electron ionization of gaseous IrI(CO)2 with neutral loss of IrI(CO) to leave CO⁺ and 2 free electrons / B2GP-PLYP-D3(BJ)//ωB97X-D3(BJ) (remark: not checked against measurements; includes a large, rough spin-orbit shift; a ground state's spin is unsure) / thermochemical threshold energy at 0 K 16.85 eV
H/Ge(110) (H-capped everywhere but the reacting site), band of the bend of GeH bonded to three Ge (2 modes per cell) at the reacting site before the step SiH3CH3(g) → SiH2CH3* + H* (at two bonded surface atoms (bare Ge and bare Ge)), 1.4 nm² cell / rev-vdW-DF2 / harmonic wavenumber (intensity-weighted mean) 546 cm-1
isolated slab with 6 metal-atom layers built from bulk P21/c ZrO2 in the (001) orientation, with 2 × (O added as a peroxide) on each face per 27 Å² cell / r2SCAN+rVV10 (remark: the same calculation in HSE06 missed its lab check; the k-mesh can miss a band edge) / ionisation energy (from the bulk band edge, mean of both faces) 8.81 eV
O-precovered W(110) (θ = 0.5 ML, threefold hollows, 2×1 structure), reaction BuSH → SBu* + H* (by S-H scission, with the H going to the surface's O; BuSH = butanethiol), 1.13 nm² cell, gas at 10 Pa / transition-state theory on optB88-vdW//r2SCAN+rVV10 (remark: r2SCAN+rVV10 missed its lab check on sticking probabilities; the product can fall back, so it assumes a further step that takes 1 s; with estimated vibrations) / log10 of the net rate per site in s⁻¹, ignoring competing reactions (150 °C) 1.3 / log10 of the net rate per site in s⁻¹, ignoring competing reactions (250 °C) -0.6 / log10 of the net rate per site in s⁻¹, ignoring competing reactions (350 °C) -2.7 / log10 of the net rate per site in s⁻¹, ignoring competing reactions (450 °C) -4.2
N on O's site in amorphous InGaZnO4 of low density (5.24 g/cm³), at an O site originally bonded to Ga at 1.81 Å, Ga at 1.85 Å, Zn at 2.01 Å / HSE06 (remark: a learned potential made the glass; not checked against measurements, and a related check on crystals missed; a single hole may be bound too weakly; one site in one model; may include the glass's own relaxation; includes a lasting rearrangement of the glass) / transition level below conduction band (0/-1) 0.64 eV / transition level above valence band (0/-1) 1.85 eV
gaseous Ti(NEt2)2, name: bis(diethylamido)titanium / ωB97X-D3(BJ) / zero-point energy 7.551 eV
0.25 ML O(hcp)/Ru(0001)-(2×2), surface Ru atom (bonded to 9 Ru, and to F of the adsorbate; 1.2 Å below the adsorbate-free surface's top heavy atom) beside reacted CF2 (split into CF (on Ru) and F (on Ru)), coverage 0.99 per nm² / r2SCAN on r2SCAN+rVV10 geometries (remark: other products may be lower) / Bader charge of Ru (ground state) 0.20 e / Bader charge of Ru (with the core hole, counting its charge) -0.10 e
a-Ta2O5 with a surface OH coverage of 4.7 per nm², reaction Ru(tmm)(CO)3 → Ru(tmm)(CO)2* + CO (Ru(tmm)(CO)3 = tricarbonyl(trimethylenemethane)ruthenium) at a full inhibitor layer of trimethoxy(propyl)silane (bound by Si(nPr)(OMe)3 + H* → SiC5H13O2* + CH4O; 1.6 per nm²), 1.27 nm² cell / r2SCAN+rVV10 (remark: not checked against measurements; one patch of a glass that a learned potential made; the slab has a lower form) / reaction energy (from the separated reactants to the adsorbed products) 0.47 eV / reaction energy (from the separated reactants to the separated products) 0.80 eV
tetragonal (P42/nmc) Hf0.5Zr0.5O2 with Ba on 3.12% of the cation sites and compensating vacancies on 1.56% of the O sites, clamped to the polar phase's (111) plane at 0% biaxial strain, in its own lowest orientation, one quasi-random Zr16Hf15BaO63 cell / LDA (remark: not checked against measurements; the tetragonal cell is distorted, and is tetragonal only on average) / shortest edge of the pseudocubic cell 5.058 Å / middle edge of the pseudocubic cell 5.077 Å / longest edge of the pseudocubic cell 5.100 Å
Er-substituted polar orthorhombic HfO2 with Er on 12.5% of cation sites and 3.12% of the O sites vacant to compensate it, stress-free, one quasi-random Hf28Er4O62 cell, single domain, axis 1 the long one and 3 along the polarization as counted from fluorite / r²SCAN (remark: not checked against measurements) / piezoelectric constant d33 -0.7 pm/V / piezoelectric constant d31 -0.1 pm/V / piezoelectric constant d32 -2.5 pm/V / piezoelectric constant d15 1.7 pm/V / piezoelectric constant d24 8.0 pm/V / piezoelectric constant d33,f of a clamped film (along c) -1.56 pm/V
amorphous gallium zinc oxide with an atomic Ga:Zn ratio of 5:1, O atom (bonded to 2 Ga and 1 Zn; 2.86 Å from the defect) at interstitial H (charge -1; as a hydroxyl; nearest metals Ga at 2.3 Å, Ga at 2.4 Å, Ga at 2.4 Å, Ga at 2.9 Å and Ga at 3.0 Å) / r²SCAN (remark: not checked against measurements; a learned potential made the glass; metals trap two of the electrons, and in HSE06 such forms are almost never as stable as charge +1; without the cell's charged background, about 0.2 eV higher per unit of positive charge; with the core hole its sign may differ) / initial-state O 1s binding-energy shift (relative to its element's mean in the defect-free film) -0.10 eV / initial-state O 1s binding-energy shift (relative to the same atom without the defect) -0.41 eV
diamond cubic Si [Fd-3m], interstitial As, charge 0, spin 1/2, about Cs symmetry, nucleus: As with 3 Si at 2.27 to 2.71 Å, part of the defect and with the most spin / HSE06 (remark: the isotropic part lacks core polarization; in a test radical the isotropic part was over 25% off the all-electron value) / isotropic ⁷⁵As hyperfine coupling a 11.0 MHz / axial ⁷⁵As hyperfine coupling b (A∥ = a + 2b) 150 MHz
α-cristobalite SiO2(101) with 4.9 single silanols per nm², band of the torsion of CH3 bonded to C (one mode per cell) at the reacting site after the step O-H* + Si(nPr)Cl3 → O-Si(nPr)Cl2* + HCl, 1.6 nm² cell / r2SCAN+rVV10 (remark: such values missed their lab check in r2SCAN+rVV10; the product may have lower forms; less sure, as it couples to atoms that were held) / harmonic wavenumber 300 cm-1 / harmonic wavenumber with D in place of H 216 cm-1
a-HfO2 with a surface OH coverage of 6.7 per nm², reaction O-H* + HfCp(NMe2)3 → O-Hf(C5H5)(NMe2)2* + HNMe2 (HfCp(NMe2)3 = (cyclopentadienyl)tris(dimethylamido)hafnium) at a full inhibitor layer of 1,3-dimethylimidazol-2-ylidene (bound by IMe + H* → C5H9N2*; 0.8 per nm²), 1.19 nm² cell / r2SCAN+rVV10 (remark: not checked against measurements; one patch of a glass that a learned potential made; the top may be a constrained point on the way into the layer) / transition-state energy (relative to the separated reactants) -1.00 eV / shift of the transition-state energy by the inhibitor (inhibited less uninhibited surface, each at its best site) 0.73 eV
4H-SiC [P63mc], O on C's site, 4H polytype, hexagonal (h) C site, charge +1, 1 unpaired electron, no free-carrier scattering, 1e20 defects/cm³ / r2SCAN + T-matrix and Boltzmann transport (remark: this method missed its lab check on dopants that give free carriers; the defect's scattering is probably a little low; leaves out scattering by the defect's spin or reorientation) / lattice thermal conductivity at 300 K (perpendicular to c) 215 W/(m K) / lattice thermal conductivity at 300 K (along c) 199 W/(m K)
InH3⁻ + CO⁺ ion-pair channel of gas-phase InH3(CO) under electron impact / r2SCAN-D4//ωB97X-D3(BJ) (remark: not checked against measurements) / thermochemical threshold energy at 0 K 13.44 eV